Computed values

## Pt3Se4S2, freestanding sheet
PBE results
remark: doubtful: the cell and its end members may not have kept one structure
enthalpy of mixing from the two-dimensional end members PtSe2 and PtS2 of the same structure type: 4.177 meV/atom